DFT results

- amorphous Al2O3 with 7.2 F per nm², ligand transfer F* + AlCl2(CH3) → Cl* + AlFCl(CH3), which hands Cl to a top Al atom (originally bonded to 2 O and 2 F), 1.11 nm² cell: transition-state theory on rev-vdW-DF2//r2SCAN+rVV10 (remark: r2SCAN+rVV10 missed its lab check on barriers; a higher saddle may lie on the way; one patch of a glass that a learned potential made; the products lie above the transition state; the surface is metastable, as it has a lower form) log10 of the rate constant of crossing the barrier in s⁻¹ (from the adsorbed state, 150 °C) 5.6, log10 of the rate constant of crossing the barrier in s⁻¹ (from the adsorbed state, 250 °C) 6.9, log10 of the rate constant of crossing the barrier in s⁻¹ (from the adsorbed state, 350 °C) 7.8
- otherwise clean adatom-terminated Ge(111)(2×2), reaction F* + H* → HF(g) (recombinative desorption) at an adatom and the nearest rest atom (Ge-F and Ge-H), in-plane supercell area 1.66 nm²: transition-state theory on r2SCAN+rVV10 (remark: this method missed its lab check on barriers) log10 of the rate constant of crossing the barrier in s⁻¹ (300 °C) 1.8, log10 of the rate constant of crossing the barrier in s⁻¹ (400 °C) 3.5, log10 of the rate constant of crossing the barrier in s⁻¹ (500 °C) 4.8
- α-cristobalite SiO2(101) surface with a single-silanol density of 4.9 nm⁻², reaction O-H* + SbBr3 → O-SbBr2* + HBr (first ligand exchange), in-plane supercell area 1.63 nm²: transition-state theory on ωB97M-V//r2SCAN+rVV10 (remark: r2SCAN+rVV10 missed its lab check on barriers; a higher saddle may lie on the way; the products lie above the transition state) log10 of the rate constant of crossing the barrier in s⁻¹ (from the adsorbed state, 300 °C) 5.5, log10 of the rate constant of crossing the barrier in s⁻¹ (from the adsorbed state, 400 °C) 6.5
- (2×1)-reconstructed Si(100) surface with one NH2/H pair on every dimer and all NH2 on the same side of the row, etch step (*Si)2(*SiH)Si(NH2) + HF(g) + HF(g) → (*Si)2SiF(NH2) + *SiH2 + HF(g) (HF breaking the Si-Si dimer bond, with a second HF as the proton's relay), A_cell = 1.18 nm²: transition-state theory on HSE06-D3(BJ)//r2SCAN+rVV10 with a ωB97M-V cluster correction (remark: r2SCAN+rVV10 missed its lab check on barriers; a higher saddle may lie on the way; the relay never takes the proton) log10 of the rate constant of crossing the barrier in s⁻¹ (from the adsorbed state, 25 °C) -19.0, log10 of the rate constant of crossing the barrier in s⁻¹ (from the adsorbed state, 250 °C) -4.6, log10 of the rate constant of crossing the barrier in s⁻¹ (from the adsorbed state, 600 °C) 3.2
- β-Si3N4(0001) with 6.0 NH2 and 6.0 NH per nm², reaction N-SiH2(NEt2)* + N2H4 → N-SiH2(NHNH2)* + HNEt2 (co-reactant's ligand exchange; following N-H* + SiH2(NEt2)2 → N-SiH2(NEt2)* + HNEt2; the grafted Si is bonded to one NH of the surface), 1.50 nm² cell: transition-state theory on HSE06-D3(BJ)//r2SCAN+rVV10 (remark: r2SCAN+rVV10 missed its lab check on barriers) log10 of the rate constant of crossing the barrier in s⁻¹ (from the adsorbed state, 300 °C) 0.1, log10 of the rate constant of crossing the barrier in s⁻¹ (from the adsorbed state, 400 °C) 1.8
- clean Si0.5Ge0.5(001)-(2×1) strained to Si (−2.0%), reaction PH3(g) → PH2* + H* (dissociative adsorption; PH2 goes to the Si atom and H to the Ge atom) at the two atoms of one dimer (bare Si and bare Ge), in-plane supercell area 2.36 nm²: transition-state theory on RPBE//r2SCAN+rVV10 (remark: r2SCAN+rVV10 missed its lab check on barriers; one random arrangement of the alloy) log10 of the rate constant of crossing the barrier in s⁻¹ (from the adsorbed state, 800 °C) 8.6, log10 of the rate constant of crossing the barrier in s⁻¹ (from the adsorbed state, 1000 °C) 9.2